[HSE06 hybrid DFT] α-Al2O3 [R-3c], native O interstitial complexed with La incorporated on the Al sublattice (O_i–La_Al), charge -1, spin 1/2, about C1 symmetry, nucleus: Al with 6 O at 1.82 to 2.18 Å, 1.85 Å from the atom with the most spin (remark: this charge is never the stable one): ²⁷Al nuclear quadrupole coupling constant (NQCC) = 7.45 MHz, η_EFG = 0.82, site spin magnetisation (Voronoi-cell integration) = -0.006 electrons, atomic s spin population ρ_s (PAW sphere) = -0.001 electrons, site-projected net spin of p character (PAW sphere) = -0.003 electrons, d-orbital spin population in the atom's PAW sphere = -0.002 electrons